Simulation summary

Within r2SCAN, the (13-1) surface of monoclinic Ni₂PtSi₆ [No. 15] (non-spin-polarized) is found to have an E_surf of 0.99 J/m². Within r2SCAN, the (110) surface of tetragonal Be₁₅Al₂Si₁₅P₃₂ [No. 81] is found to have an E_surf of 1.19 J/m². The (100) surface of InAl3Sb4 [Pmn21] was studied in r2SCAN+rVV10, where its E_surf equals 0.63 J/m². Within r2SCAN, the (1-10) surface of triclinic Bi₁₂PdTa₂WO₂₈ [No. 1] (remark: may be polar) is found to have an E_surf of 0.62 J/m².